DFT results

[DFT-r2SCAN] MnAu (P4/nmm, No. 129): net magnetic moment μ = 0.00 μB/atom
[r2SCAN+rVV10] VCl2 (Fd-3m): net magnetic moment μ = 0.00 μB/atom
[DFT-r2SCAN] CsSbP2O7 (P312, No. 149): net magnetic moment μ = 0.00 μB/atom
[r2SCAN+U+rVV10] RbVWBr6 (P3m1, No. 156): net magnetic moment μ = 0.00 μB/atom